Calculated properties

r2SCAN gives KInBiH in P3m1 an electron band mass of 0.04 m0.
PBEsol gives indium aluminum nitride (In₂AlN₃) in Cm a direction-averaged hole mass mh (harmonic mean) of 0.242 m0.
r2SCANh gives Hg₂ZnSeTe₂ in P3m1 a calculated Eg^dir of 0.161 eV.
r2SCAN gives strontium hafnium bismuth oxide (Sr₂HfBiO₆) in P2₁/c a spectral reflectance at 589 nm of 23.26 %, an optical constant n at 589 nm of 2.620, an extinction coefficient at 589 nm of 0.743, an optical constant n at 193 nm of 2.686 and an extinction coefficient at 193 nm of 0.935.
LAK gives lithium titanium lead oxide (LiTiPb₂O₆) in R3 (+3% axial strain in the [11̄00] direction) a density of states within about 0.2 eV of the Fermi energy of 0.277 states/eV per atom.
r2SCAN predicts that niobium nickel silicide (NbNi₆Si) in P4/mmm has an E_form of -0.33 eV/atom.
PBEsol+DMFT predicts that hafnium tantalum vanadium sulfide (HfTa₂VS₈) in P2/m has a largest lasting magnetic moment of any d shell in the paramagnetic regime of 1.869 μ_B, a largest equal-time local magnetic moment of any d shell of 2.376 μ_B and a quasiparticle mass renormalization of 2.890.
r2SCAN gives CsCl-type CsBr in Pm3̄m a volume per atom of 40.5 Å³/atom.
r2SCAN gives intermetallic MoRu₂Ni in P4/mmm (fixed NbRu₂Ni cell) a magnetic moment of 0.00 μB/atom.
PBE0 predicts that NbSI2 in C2 has a calculated Eg^dir of 2.134 eV.
rMS-RPBEl predicts that Cu₂HgPbSe₂Te₂ in C2 has a density of states within about 0.2 eV of the Fermi energy of 0.258 states/eV per atom.
LDA predicts that Ti2Sn in P63/mmc (remark: doubtful: the average over energy may be far from the value at the Fermi level itself, and can even change the other way) has a density of states within about 0.2 eV of the Fermi energy of 0.669 states/eV per atom.
Experimentally, GeO2 (amorphous) has a refractive index of 1.6 (glass). HSE06+BSE predicts that alpha-PbO2-type GeO₂ has an index of refraction at 589 nm (excitons included) of 2.001.
PBEsol gives intermetallic Mo₅Cu in C2/m a density of states within about 0.2 eV of the Fermi energy of 0.776 states/eV per atom.
Measurements on TaO2 (P42/mnm) find a = 4.709, c = 3.065 Å (tetragonal) and a density of 10 g/cm³ (tetragonal, 298 K). r2SCAN gives rutile TaO₂ in P4₂/mnm an a-axis length of 4.961 angstrom, a lattice parameter c of 2.855 angstrom, a theoretical density of 10.06 g/cm³, a mean nearest-neighbor separation of 2.003 angstrom and a shortest Ta–X distance (X any atom) of 2.003 angstrom.
OFR2 predicts that Zn₂SeTe in Pmmn has a spectral reflectance at 589 nm of 36.88 %, an optical constant n at 589 nm of 4.021, an extinction coefficient at 589 nm of 0.519, an optical constant n at 193 nm of 1.023 and an extinction coefficient at 193 nm of 1.931.
HSE06 predicts that Na4K2I5Cl in C2/m has a calculated Eg of 4.50 eV.
HSE06 gives Mg₅TeSe₄ in Immm (+2% equibiaxial strain in (100)) a calculated Eg of 1.39 eV.
EAM (force field) predicts that intermetallic Co₇Au in Fm3̄m (remark: doubtful: the cell is unstable against strain in DFT) has an arithmetic mean of the Voigt and Reuss shear moduli of 53.93 GPa, a Young's modulus (Voigt–Reuss–Hill average) of 146.5 GPa, a C11 of 208.0 GPa, a C12 of 154.9 GPa, a C44 of 86.37 GPa and a VRH Poisson's ratio of 0.358.
LDA gives 1T-HfTe₂ a volume per atom of 27.4 Å³/atom.
LDA predicts that CuMnCl₃I in P1 has a calculated Eg of 0.20 eV.
r2SCAN+D3(BJ) predicts that CSe₂ in Pnma has a volume per atom of 29.2 Å³/atom.
rev-vdW-DF2 predicts that SbSe₂ in C2/m (initialized in the C2/m phase) has an E_form of -0.22 eV/atom.
SevenNet-l3i5 (machine-learned potential) predicts that intermetallic Cd₃In in Pm3̄m (+1.6% equibiaxial strain in (001)) (remark: without LO-TO splitting) has a top zone-centre optical mode of 78 cm⁻¹.